DFT results

| crystal | symmetry | case | method | remark | result |
|---|---|---|---|---|---|
| stannite CZTSe | - | hole carriers | HSE06 with spin–orbit coupling | - | Seebeck coefficient at 900 K (doping 1e+18 per cm³) 24 μV/K; Seebeck coefficient at 900 K (doping 1e+19 per cm³) 456 μV/K; Seebeck coefficient at 900 K (doping 1e+20 per cm³) 292 μV/K; Seebeck coefficient at 900 K (doping 1e+21 per cm³) 137 μV/K |
| Nb₂PdS₆ | No. 12 | electrons in the conduction band | HSE06 with spin–orbit coupling | - | Seebeck coefficient at 900 K (doping 1e+19 per cm³) -4 μV/K |
| Ca₃Sn₂O₇ | No. 63 | hole carriers | HSE06 with spin–orbit coupling | - | Seebeck coefficient at 900 K (doping 1e+18 per cm³) 799 μV/K; Seebeck coefficient at 900 K (doping 1e+19 per cm³) 601 μV/K; Seebeck coefficient at 900 K (doping 1e+20 per cm³) 404 μV/K; Seebeck coefficient at 900 K (doping 1e+21 per cm³) 218 μV/K |
| paracostibite (cobalt antimony sulfide) | - | electrons in the conduction band | r2SCAN with spin–orbit coupling | The undoped crystal's own electrons and holes change the coefficient by 10 μV/K or more up to 10¹⁹ per cm³ at 600 K and up to 10²⁰ at 900 K, and the second set's often at heavier doping and lower temperature too. Those values hang on the gap, and on giving electrons and holes the same relaxation time. r2SCAN usually makes a gap too narrow | Seebeck coefficient at 900 K (doping 1e+18 per cm³) -76 μV/K |
| Cu₂SnO₃ | No. 44 | electrons in the conduction band | HSE06 with spin–orbit coupling | - | Seebeck coefficient at 900 K (doping 1e+18 per cm³) -27 μV/K; Seebeck coefficient at 900 K (doping 1e+19 per cm³) -28 μV/K; Seebeck coefficient at 900 K (doping 1e+20 per cm³) -41 μV/K; Seebeck coefficient at 900 K (doping 1e+21 per cm³) -48 μV/K |
| Bi₄GeSe₇ | No. 164 | electrons in the conduction band | HSE06 with spin–orbit coupling | - | Seebeck coefficient at 900 K (doping 1e+18 per cm³) -82 μV/K |
| SrAl₁₂O₁₉ (strontium hexaaluminate) | No. 194 | electrons in the conduction band | HSE06 with spin–orbit coupling | - | Seebeck coefficient at 900 K (doping 1e+18 per cm³) -530 μV/K; Seebeck coefficient at 900 K (doping 1e+19 per cm³) -333 μV/K; Seebeck coefficient at 900 K (doping 1e+20 per cm³) -151 μV/K |
| ZnS (zinc sulfide) | No. 156 | electrons in the conduction band | r2SCAN with spin–orbit coupling | - | Seebeck coefficient at 900 K (doping 1e+18 per cm³) -430 μV/K; Seebeck coefficient at 900 K (doping 1e+19 per cm³) -237 μV/K; Seebeck coefficient at 900 K (doping 1e+20 per cm³) -88 μV/K |
| LSO (LSO) | - | hole carriers | HSE06 with spin–orbit coupling | - | Seebeck coefficient at 900 K (doping 1e+18 per cm³) 775 μV/K |
| hexagonal gallium(II) sulfide | - | hole carriers | r2SCAN with spin–orbit coupling | - | Seebeck coefficient at 900 K (doping 1e+21 per cm³) 82 μV/K |
| BaZrF6 | P21/c | holes | HSE06 with spin–orbit coupling | The holes are so heavy that they may hop rather than move in bands, which the calculation assumes | Seebeck coefficient at 900 K (doping 1e+18 per cm³) 876 μV/K; Seebeck coefficient at 900 K (doping 1e+19 per cm³) 678 μV/K; Seebeck coefficient at 900 K (doping 1e+20 per cm³) 479 μV/K; Seebeck coefficient at 900 K (doping 1e+21 per cm³) 282 μV/K |
| Cd₂OS | No. 122 | hole carriers | HSE06 with spin–orbit coupling | - | Seebeck coefficient at 900 K (doping 1e+18 per cm³) 757 μV/K; Seebeck coefficient at 900 K (doping 1e+19 per cm³) 562 μV/K; Seebeck coefficient at 900 K (doping 1e+20 per cm³) 368 μV/K; Seebeck coefficient at 900 K (doping 1e+21 per cm³) 196 μV/K |
| ordered Bi₂Te₁.₅S₁.₅ | No. 160 | hole carriers | r2SCAN with spin–orbit coupling | The undoped crystal's own electrons and holes change the coefficient by 10 μV/K or more up to 10¹⁹ per cm³ at 300 K, up to 10²⁰ at 600 K and up to 10²⁰ at 900 K, and the second set's often at heavier doping and lower temperature too. Those values, of which some even have their sign reversed, hang on the gap, and on giving electrons and holes the same relaxation time. r2SCAN usually makes a gap too narrow. HSE06 gives these bands a gap of 0.03 eV | Seebeck coefficient at 900 K (doping 1e+18 per cm³) -3 μV/K; Seebeck coefficient at 900 K (doping 1e+19 per cm³) 7 μV/K; Seebeck coefficient at 900 K (doping 1e+20 per cm³) 94 μV/K |
| BiCuOTe (bismuth copper oxytelluride) | No. 129 | hole carriers | r2SCAN with spin–orbit coupling | The undoped crystal's own electrons and holes change the coefficient by 10 μV/K or more up to 10²⁰ per cm³ at 300 K, up to 10²⁰ at 600 K and up to 10²¹ at 900 K, and the second set's often at heavier doping and lower temperature too. Those values, of which some even have their sign reversed, hang on the overlap, and on giving electrons and holes the same relaxation time. r2SCAN can close a real gap. HSE06 gives these bands a gap of 0.20 eV | Seebeck coefficient at 900 K (doping 1e+20 per cm³) 8 μV/K |
| Bi4As2S3 | P-3m1 | holes | r2SCAN with spin–orbit coupling | The undoped crystal's own electrons and holes change the coefficient by 10 μV/K or more up to 10¹⁹ per cm³ at 300 K, up to 10²⁰ at 600 K and up to 10²⁰ at 900 K, and the second set's often at heavier doping and lower temperature too. Those values hang on the gap, and on giving electrons and holes the same relaxation time. r2SCAN usually makes a gap too narrow. HSE06 gives these bands a gap of 0.10 eV | Seebeck coefficient at 900 K (doping 1e+18 per cm³) 29 μV/K; Seebeck coefficient at 900 K (doping 1e+19 per cm³) 40 μV/K; Seebeck coefficient at 900 K (doping 1e+20 per cm³) 131 μV/K |
| Nb₃TeCl₇ | No. 164 | hole carriers | r2SCAN with spin–orbit coupling | The undoped crystal's own electrons and holes change the coefficient by 10 μV/K or more up to 10¹⁸ per cm³ at 600 K and up to 10²⁰ at 900 K, and the second set's often at heavier doping and lower temperature too. Those values, of which some even have their sign reversed, hang on the gap, and on giving electrons and holes the same relaxation time. r2SCAN usually makes a gap too narrow. HSE06 gives these bands a gap of 1.57 eV; The holes are so heavy that they may hop rather than move in bands, which the calculation assumes | Seebeck coefficient at 900 K (doping 1e+18 per cm³) -142 μV/K; Seebeck coefficient at 900 K (doping 1e+19 per cm³) 105 μV/K |